Simulation summary

formula & symmetry & system & method & remark & result \\
\hline
Zn8Se7S & F-43m, cubic & - & MPB, on r2SCAN with the gap of HSE06 & - & smallest centre-to-centre separation of a waveguide pair at λ = 1550 nm 1676 nm \\
Cu2InAlSeS3 & P1 & - & MPB, on r2SCAN with the gap of HSE06 & - & smallest centre-to-centre separation of a waveguide pair at λ = 1550 nm 1535 nm \\
AlInMgS4 & I-4, tetragonal & - & MPB, on r2SCAN+rVV10 with the gap of HSE06 & - & smallest centre-to-centre separation of a waveguide pair at λ = 1550 nm 2126 nm \\
Ga2SiTe & I-42d & - & MPB, on r2SCAN with the gap of HSE06 & - & smallest centre-to-centre separation of a waveguide pair at λ = 1550 nm 992 nm \\
BeZn3S4 & R3m, rhombohedral & - & MPB, on r2SCAN with the gap of HSE06 & - & smallest centre-to-centre separation of a waveguide pair at λ = 1550 nm 1912 nm \\
Mg2SrAs2 & P-3m1, trigonal & - & MPB, on r2SCAN with the gap of HSE06 & - & smallest centre-to-centre separation of a waveguide pair at λ = 1550 nm 1353 nm \\
Cd8TeSe7 & F-43m & - & MPB, on r2SCAN with the gap of HSE06 & - & smallest centre-to-centre separation of a waveguide pair at λ = 1550 nm 1564 nm \\
MgCu2GeSe4 & I-42m, tetragonal & gap: HSE06, wavelength: 1550, height: 310 & an index that was given by hand & with an index that was given by hand & smallest centre-to-centre separation of a waveguide pair at λ = 1550 nm 1200 nm; largest principal refractive index at 1550 nm 3.04 \\
Ga2GeSe & I-42d, tetragonal & gap: own, wavelength: 1550, height: 310 & MPB, on r2SCAN with the gap of HSEsol & - & smallest centre-to-centre separation of a waveguide pair at λ = 1550 nm 993 nm \\
HgAg2SiSe4 & I-42m, tetragonal & - & MPB, on r2SCAN+rVV10 with the gap of HSE06 & - & smallest centre-to-centre separation of a waveguide pair at λ = 1550 nm 1232 nm \\
GaCuSiSe4 & I-4, tetragonal & gap: HSE06, wavelength: 1550, height: 310 & an index that was given by hand & with an index that was given by hand & smallest centre-to-centre separation of a waveguide pair at λ = 1550 nm 1529 nm; largest principal refractive index at 1550 nm 2.60 \\
indium monosulfide (InS) & R3m, rhombohedral & - & MPB, on r2SCAN with the gap of HSE06 & - & smallest centre-to-centre separation of a waveguide pair at λ = 1550 nm 1475 nm \\
SnGa4Sb2Te & I-42m, tetragonal & gap: HSE06, wavelength: 1550, height: 310 & MPB, on r2SCAN with the gap of HSE06 & - & smallest centre-to-centre separation of a waveguide pair at λ = 1550 nm 857 nm \\
zinc-blende cadmium sulfide & - & - & MPB, on r2SCAN with the gap of HSE06 & - & smallest centre-to-centre separation of a waveguide pair at λ = 1550 nm 1875 nm \\
Ag2InGaSe4 & I-4 & - & MPB, on r2SCAN with the gap of HSE06 & - & smallest centre-to-centre separation of a waveguide pair at λ = 1550 nm 1400 nm \\